First-principles data

When Cu$_2$SiSe$_3$ in Imm2, no. 44 is calculated with OFR2, the density of states N(E) averaged over approximately E$_F$ ± 0.2 eV is 0.099 states/eV per atom.